Relaxed structures from a DFT study of the reaction Al(CH3CH(CH2)CH3)3* → Al(CH3CH(CH2)CH3)2* + CH3CH(CH2)CH3* on Al-terminated θ-CuAl2(001) precovered with 1.6 Me-amd per nm²

They can include metastable forms and reference structures, such as a clean host or a free molecule. Learned potentials proposed many of the starting structures, and made any amorphous part.

A slab (Al80C12Cu30H27N6), relaxed in rev-vdW-DF2 with the first 60 atoms held:
155
Lattice="13.5152 0 0 0 13.5152 0 0 0 27.5" pbc="T T F"
Al 2.275 0.068 6
Al 5.474 0.428 6
Al 13.447 2.275 6
Al 3.131 2.635 6
Al 7.681 2.771 6
Al 10.88 3.131 6
Al 5.338 4.978 6
Al 8.537 5.338 6
Al 13.087 5.474 6
Al 2.771 5.834 6
Al 10.744 7.681 6
Al 0.428 8.041 6
Al 4.978 8.177 6
Al 8.177 8.537 6
Al 2.635 10.384 6
Al 5.834 10.744 6
Al 10.384 10.88 6
Al 0.068 11.24 6
Al 8.041 13.087 6
Al 11.24 13.447 6
Cu 0 0 7.218
Cu 9.461 1.352 7.218
Cu 5.406 2.703 7.218
Cu 1.352 4.055 7.218
Cu 10.812 5.406 7.218
Cu 6.758 6.758 7.218
Cu 2.703 8.109 7.218
Cu 12.164 9.461 7.218
Cu 8.109 10.812 7.218
Cu 4.055 12.164 7.218
Al 3.987 0.924 8.435
Al 7.186 1.284 8.435
Al 11.736 1.419 8.435
Al 1.419 1.779 8.435
Al 9.393 3.627 8.435
Al 12.591 3.987 8.435
Al 3.627 4.122 8.435
Al 6.826 4.482 8.435
Al 1.284 6.33 8.435
Al 4.482 6.69 8.435
Al 9.033 6.826 8.435
Al 12.232 7.186 8.435
Al 6.69 9.033 8.435
Al 9.889 9.393 8.435
Al 0.924 9.529 8.435
Al 4.122 9.889 8.435
Al 12.096 11.736 8.435
Al 1.779 12.096 8.435
Al 6.33 12.232 8.435
Al 9.529 12.591 8.435
Cu 0 0 9.653
Cu 9.461 1.352 9.653
Cu 5.406 2.703 9.653
Cu 1.352 4.055 9.653
Cu 10.812 5.406 9.653
Cu 6.758 6.758 9.653
Cu 2.703 8.109 9.653
Cu 12.164 9.461 9.653
Cu 8.109 10.812 9.653
Cu 4.055 12.164 9.653
Al 2.262 0.108 10.787
Al 5.51 0.433 10.819
Al 13.442 2.296 10.826
Al 3.118 2.625 10.787
Al 7.701 2.79 10.783
Al 10.899 3.138 10.805
Al 5.355 4.971 10.827
Al 8.571 5.33 10.833
Al 13.091 5.458 10.847
Al 2.816 5.821 10.798
Al 10.72 7.675 10.778
Al 0.416 8.021 10.78
Al 5.001 8.198 10.809
Al 8.2 8.52 10.774
Al 2.589 10.404 10.796
Al 5.835 10.744 10.798
Al 10.37 10.908 10.812
Al 8.056 13.104 10.84
Al 11.22 13.455 10.785
Al 0.024 11.265 10.876
Cu 5.43 2.664 12.142
Cu 1.357 4.067 12.108
Cu 2.737 8.127 12.11
Cu 12.108 9.532 12.148
Cu 8.153 10.83 12.149
Cu 4.029 12.206 12.119
Cu 13.509 0.031 12.153
Cu 9.445 1.413 12.15
Cu 10.875 5.378 12.164
Cu 6.823 6.748 12.153
Al 7.025 4.386 12.944
Al 3.717 1.026 13.009
Al 11.773 1.591 12.965
Al 1.269 6.389 13.028
Al 12.295 7.245 13.015
Al 6.655 9.057 13.045
Al 9.773 9.072 12.997
Al 11.736 11.902 13.029
Al 6.34 12.361 12.964
Al 3.635 4.129 13.085
Al 4.496 6.62 13.064
Al 0.915 9.543 13.077
Al 4.171 9.913 13.063
Al 1.746 12.043 13.058
Al 7.242 1.402 13.307
Al 1.179 1.938 13.383
Al 9.609 3.607 13.373
Al 12.713 4.103 13.357
Al 9.027 6.485 13.422
Al 9.211 12.788 13.433
N 7.321 1.311 15.262
N 0.829 2.203 15.293
H 5.958 2.896 15.263
N 9.743 3.823 15.32
N 13.155 4.22 15.268
N 8.928 6.021 15.331
N 8.699 12.935 15.324
H 10.307 1.81 15.413
H 11.9 5.885 15.438
H 7.86 7.819 15.449
H 9.667 11.08 15.424
H 1.373 0.193 15.498
C 7.928 0.328 15.943
C 0.36 3.294 15.917
C 6.465 2.248 15.992
C 9.349 4.923 15.979
C 12.661 5.364 16.035
C 1.333 1.1 16.119
C 10.199 2.666 16.094
C 8.332 7.097 16.131
C 9.197 11.8 16.111
H 13.458 6.097 16.255
H 2.357 1.28 16.495
H 5.683 1.738 16.58
H 11.185 2.841 16.558
H 8.386 11.273 16.642
H 7.046 2.903 16.668
H 9.085 7.654 16.719
H 7.549 6.726 16.812
H 9.97 12.1 16.84
H 9.483 2.376 16.879
H 0.668 0.885 16.971
H 12.192 5.059 16.986
C 7.7 0.198 17.43
C 0.652 3.491 17.388
C 9.348 4.938 17.491
H 0.865 4.547 17.598
H 6.859 13.024 17.622
H 1.516 2.899 17.706
H 7.45 1.158 17.892
H 10.028 4.192 17.912
H 8.337 4.726 17.88
H 9.639 5.924 17.874
H 8.581 13.305 17.938
H 13.308 3.199 18.016
